ScTiVN3 (P3m1, No. 156) by DFT-r2SCAN => heat of formation -1.8 eV per atom
Bi2IrSe5 (P-1) by r2SCAN+rVV10 => heat of formation -0.4 eV per atom